crystal  symmetry  method  calculated band gap E_g [eV]  experiment
Li2O (lithia)  Fm-3m  r2SCAN meta-GGA  5.8  band gap 8.0 eV (single crystal)